At the r²SCAN+SOC level, a neutral N interstitial defect in Al11RuY in P-1, No. 2 (26-atom cell, from the pure elements) (remark: doubtful: it includes the strain energy of another functional's geometry) shows a formation enthalpy of -1.97 eV.
At the BEEF-vdW level, a neutral vacant B site (9-fold site) in Mn5B3 in Fmmm, No. 69 (32-atom cell) shows a mean density of states in a window of roughly ±0.4 eV centred on E_F of 0.851 states/eV per atom, a spin polarization near the Fermi level of 41.10 %, a net magnetic moment of the simulation cell (spin only) of 28.35 μB and a max. atomic spin moment m_s of 1.716 μB.
At the DFT (r2SCAN) level, Ga5AlPAs2Sb3 in Cm, No. 8 shows an average electron effective mass of 0.05 m_0.
At the DFT (r2SCAN) level, the (100) surface of VYGe in P4/nmm, No. 129 (3.9 Å film) shows a surface energy σ of 1.68 J/m².
At the MACE-MPA-0 (machine-learned potential) level, AlGaAu2Ca in P4/nmm, No. 129 shows a volume per atom of 20.7 Å³/atom.
According to SG4, a neutral vacant Si site (next to 2 Co, 4 Hf and 3 Zr) in Co2ZrHf2Si3 in Cmcm, No. 63 (48-atom cell) has a mean density of states in a window of roughly ±0.4 eV centred on E_F of 0.757 states/eV per atom.
According to DFT (r2SCAN), a Co dopant on a Ni site (next to 2 Fe, 2 Mn and 8 Ni) in Ni6FeMn in P4/mmm, No. 123 (1 in 24) has a mean density of states in a window of roughly ±0.4 eV centred on E_F of 0.509 states/eV per atom, a spin polarization near the Fermi level of -39.62 %, a net magnetic moment of the simulation cell (spin only) of 44.19 μB and a max. atomic spin moment m_s of 3.643 μB.
At the TM level, MnTaTi2 in P4/mmm, No. 123 (remark: doubtful: it includes the strain energy of another functional's geometry) shows a formation enthalpy of -0.10 eV/atom.